Calculated properties

Hf3Ru3SiP2 (P-62m)
functional: r2SCAN
states at the Fermi level: 0.45 per eV per atom

tetragonal Pd₅Ag₄Au (P4/mmm)
functional: r2SCAN
shear modulus: 43.8 GPa
Young's modulus: 119 GPa
Poisson ratio: 0.36
density: 12 g/cm³
hydrostatic bulk modulus: 146 GPa
universal anisotropy index: 1.3